r2SCAN run on tetragonal Cu2BeSiS4 (I-42m, no. 121), neutral Be vacancy, Be-rich (remark: ends as Cu on Be's site beside a vacancy of Cu) finished: formation energy = 1.94 eV
r2SCAN with HSE06 band edges run on triclinic Ba4TiN4 (P-1, no. 2), substitutional Nb on the Ti site (remark: further charges may be stable) finished: transition level above valence band (+1/0) = 1.66 eV, transition level below conduction band (+1/0) = 0.02 eV
r2SCAN run on rhombohedral Ti2Pd3Au3 (R32, no. 155), 197Au Mössbauer spectrum finished: quadrupole splitting (Au) = -2.15 mm/s, field gradient Vzz (Au) = -20.3 ×10²¹ V/m², field gradient's asymmetry (Au) = 0.00
r2SCAN + SOC run on monoclinic FeCo6Pt (C2/m, no. 12) finished: magnetic anisotropy constant = 1.17 MJ/m³, magnetic anisotropy energy = 0.097 meV per magnetic atom, magnetic anisotropy field = 1.6 T, magnetic hardness parameter = 0.67, bound on the energy product = 655 kJ/m³
r2SCAN run on epsilon-Zn(OH)2 finished: rms displacement along one axis at 0 K (Zn) = 0.048 Å, rms displacement along one axis at 0 K (O) = 0.064 Å, rms displacement along one axis at 0 K (H) = 0.126 Å
r2SCAN+rVV10 run on HgTeI (C2/m) finished: field gradient Vzz (Hg) = 24.3 ×10²¹ V/m², field gradient's asymmetry (Hg) = 0.40, quadrupole coupling size (Hg) = 227 MHz, highest NQR line (Hg) = 117 MHz
HSE06 run on CuCdAlTe3 (Cm), Te vacancy, site 2a at 0.83 0 0.61 (remark: further charges may be stable) finished: transition level above valence band (+2/0) = 0.11 eV, transition level below conduction band (+2/0) = 1.40 eV, transition level above valence band (0/-1) = 1.11 eV, transition level below conduction band (0/-1) = 0.40 eV, transition level above valence band (-1/-2) = 1.14 eV, transition level below conduction band (-1/-2) = 0.37 eV
r2SCAN+rVV10 run on δ-NbN (100)/palladium silicide (10-10) interface finished: work of separation = 2.01 J/m², shortest distance across = 2.22 Å, contact potential = -1.59 eV
r2SCAN run on monoclinic SrSbO2F (P21/m, no. 11) finished: rms displacement along one axis at 298 K (Sr) = 0.101 Å, rms displacement along one axis at 298 K (Sb) = 0.113 Å, rms displacement along one axis at 298 K (O) = 0.129 Å, rms displacement along one axis at 298 K (F) = 0.123 Å
HSE06 run on zinc-blende GeSi (F-43m), Gd on Si's site (remark: 4f levels left out) finished: transition level above valence band (+1/0) = 0.33 eV, transition level below conduction band (+1/0) = 0.77 eV, transition level above valence band (0/-1) = 0.40 eV, transition level below conduction band (0/-1) = 0.69 eV
GW (G0W0@HSE06) run on hexagonal SrCuAs (P63/mmc, no. 194) finished: calculated band gap = 0.84 eV
r2SCAN run on monoclinic La3AuC (C2/m, no. 12) finished: resistivity times mean free path along worst axis = 46.3 ×10⁻¹⁶ Ω m²
r2SCAN+rVV10 run on Rb6Au2OCl2 (C2/m) finished: field gradient Vzz (Au) = -3.19 ×10²¹ V/m², field gradient's asymmetry (Au) = 0.56, quadrupole coupling size (Au) = 42.2 MHz, highest NQR line (Au) = 22.2 MHz
r2SCAN run on tetragonal AcIrSbO (P4/nmm, no. 129), 193Ir Mössbauer spectrum finished: quadrupole splitting (Ir) = 0.12 mm/s, field gradient Vzz (Ir) = 0.81 ×10²¹ V/m², field gradient's asymmetry (Ir) = 0.00
GW (G0W0@r2SCAN) run on orthorhombic Cu2MgSiSe2S2 (Fmm2, no. 42) finished: calculated least direct gap = 2.61 eV, calculated band gap with spin-orbit coupling = 2.60 eV, calculated least direct gap with spin-orbit coupling = 2.60 eV
r2SCAN run on monoclinic NiIrGa (C2/m, no. 12) finished: field gradient Vzz (Ir) = 14.0 ×10²¹ V/m², field gradient's asymmetry (Ir) = 0.26, quadrupole coupling size (Ir) = 277 MHz, highest NQR line (Ir) = 140 MHz
r2SCAN+rVV10 run on orthorhombic BaIn2PaCl8 (Pmmm, no. 47) finished: mean Bader charge (Ba) = 1.62 e, mean Bader charge (In) = 0.84 e, mean Bader charge (Pa) = 2.52 e, mean Bader charge (Cl) = -0.73 e
r2SCAN run on tetragonal MgIn2Sn (P4mm, no. 99) finished: energy above hull = 90 meV/atom
r2SCAN+U+rVV10 run on monoclinic In2CrF4 (P2/m, no. 10) finished: log moment slope with log volume = 0.00, hydrostatic bulk modulus = 34.5 GPa
r2SCAN + SOC run on tetragonal ScZrFe2 (P4/mmm, no. 123) finished: orbital moments (spins along c, Sc) = -0.002 μB, orbital moments (spins along c, Zr) = -0.023 μB, orbital moments (spins along c, Fe) = 0.058 μB, orbital moments (spins along a, Sc) = -0.002 μB, orbital moments (spins along a, Zr) = -0.019 μB
r2SCAN run on rhombohedral Ni2IrPdAl4 (R-3m, no. 166) finished: field gradient Vzz (Ir) = -1.69 ×10²¹ V/m², field gradient's asymmetry (Ir) = 0.00, quadrupole coupling size (Ir) = 33.4 MHz, highest NQR line (Ir) = 16.7 MHz
r2SCAN with HSE06 band edges run on monoclinic BaAlNbO5 (C2/c, no. 15), substitutional Si on the Al site (remark: further charges may be stable) finished: transition level below conduction band (+1/0) = 0.52 eV
HSE06 with a spin-orbit shift run on lead iodide/molybdenum ditelluride van der Waals heterostructure finished: calculated lower sheet's gap = 1.367 eV, calculated upper sheet's gap = 2.450 eV
r2SCAN+rVV10 run on amorphous Sb0.37S0.35Se0.28 finished: mean coordination = 2.430
HSE06 run on monoclinic Pb2Ti3O8 (C2/m, no. 12), Ti vacancy, site 4h at 0 0.26 0.5 finished: transition level above valence band (-1/-2) = 0.51 eV, transition level below conduction band (-1/-2) = 2.30 eV
r2SCAN run on trigonal LaIrF6 (P-31c, no. 163), 193Ir Mössbauer spectrum finished: quadrupole splitting (Ir) = 0.29 mm/s, field gradient Vzz (Ir) = 1.86 ×10²¹ V/m², field gradient's asymmetry (Ir) = 0.00
r2SCAN run on tetragonal Li2TaNbIr2Al2 (P-4m2, no. 115) finished: field gradient Vzz (Ir) = 0.78 ×10²¹ V/m², field gradient's asymmetry (Ir) = 1, quadrupole coupling size (Ir) = 15.3 MHz
r2SCAN run on tetragonal Ca3Au2Ga (P4/mmm, no. 123), 197Au Mössbauer spectrum finished: quadrupole splitting (Au) = -0.33 mm/s, field gradient Vzz (Au) = -3.09 ×10²¹ V/m², field gradient's asymmetry (Au) = 0.00
r2SCAN run on orthorhombic CaIrGa (Imma, no. 74), 193Ir Mössbauer spectrum finished: quadrupole splitting (Ir) = -4.27 mm/s, field gradient Vzz (Ir) = -26.4 ×10²¹ V/m², field gradient's asymmetry (Ir) = 0.54
r2SCAN with HSE06 band edges run on CaV2O6 (C2/m), La on Ca's site, in the growth that favours it most (remark: further charges may be stable) finished: formation energy with Fermi level at valence band top (charge 0) = 1.18 eV
r2SCAN+U run on trigonal NiPtIrO6 (P-31c, no. 163) finished: quadrupole coupling size (Ir) = 145 MHz, highest NQR line (Ir) = 72.7 MHz
r2SCAN+rVV10 run on silica (0001) (quartz structure) with a nickel monoaluminide (110) overlayer finished: spacing = 3.33 Å